Simulation summary

formula  space group  functional  remark  m_e* [m_e]
tetragonal AlAuS2  I-42d  PBEsol+D3  -  0.17
BaMg2Sb2O8  R-3  PBEsol  -  0.37
CsRbHfCl2I4  Cm  MS0  doubtful  1.67
trigonal Al2InAsSb2  P3m1  r2SCAN  doubtful: the gap is so narrow that the bands may be inverted  0.09
tetragonal SnAg2CdS4  I-4  PBEsol  doubtful: the gap is so narrow that the bands may be inverted  0.06
cubic InLuRbFrI6  F-43m  LDA (VWN)  -  0.32
orthorhombic Lu2CsF7  Cmmm  PBEsol  -  0.52
monoclinic BiLaNa2Te4  P2/m  OFR2  -  0.26
trigonal Bi2Be2LiNa  P-3m1  PBEsol  -  0.27
hexagonal MnCd2S3  P6_3mc  vdW-DF-cx  not the ground state  0.13
Mg6HfO8  Fm-3m  mBJ  -  0.44
trigonal Sr2H3Br  P-3m1  r2SCAN  -  0.52
tetragonal NbTl2FrS4  I-42m  r2SCAN  doubtful  1.29
trigonal ZnHgBe2S4  P3m1  PBEsol+D3(BJ)  -  0.22
tetragonal CuNa2CsO2  I4/mmm  GAM  -  0.49
tetragonal Cu2BeI4  I-42m  PBEsol  -  0.23
LiScTe2  P-3m1  r2SCAN  -  0.59
PbB2ZrO6  R-3  r2SCAN  doubtful  1.16
monoclinic LaAcK2Te4  P2/m  r²SCAN+D3(BJ)  doubtful  0.54
orthorhombic B5P4Sb  Imm2  r2SCAN  doubtful  0.30
InGa3Sb2As2  Pm  HSE06  doubtful: the gap is so narrow that the bands may be inverted  0.03
orthorhombic SnBaF4  Amm2  PBEsol  -  0.56
orthorhombic RbH2SeI  Pmma  r²SCAN+D3(BJ)-ATM  -  0.38
Ge7Si3  R3m  HSEsol  -  0.24
orthorhombic Al2GaP2N  Imm2  PBEsol  -  0.21
monoclinic PbSnMg2S2Se2  Cm  HISS  -  0.30
RaSr2Se3  P-3m1  rev-vdW-DF2  -  0.41
tetragonal HfBa2Se4  I4/mmm  r2SCAN  doubtful  0.24
trigonal ZrSi4C5  P3m1  HSE06  -  0.73
orthorhombic Sn3MgO4  Pmm2  rVV10  -  0.46
monoclinic GaIn3Te2S2  Cm  r²SCAN+D3(BJ)  -  0.22
orthorhombic Zn3CdS3Se  Pmm2  PBEsol  -  0.13